Computed values

Within r2SCAN meta-GGA, CdI3 (C2) is found to have a shortest distance from I to its first shell of neighbours of 2.817 Å and a longest distance from I to its first shell of neighbours of 2.938 Å.
SrGe2I6 (C2/m) was studied in r2SCAN+rVV10, where its shortest distance from I to its first shell of neighbours equals 2.961 Å and its longest distance from I to its first shell of neighbours equals 3.276 Å.
Within HSE06 hybrid DFT, TiK2Br4I2 (C2/m) is found to have a shortest distance from I to its first shell of neighbours of 2.770 Å and a longest distance from I to its first shell of neighbours of 2.770 Å.
A sheet of CoFePI (+3% biaxial strain in its plane) was studied in r2SCAN meta-GGA (remark: doubtful), where its shortest distance from I to its first shell of neighbours equals 2.483 Å and its longest distance from I to its first shell of neighbours equals 2.490 Å.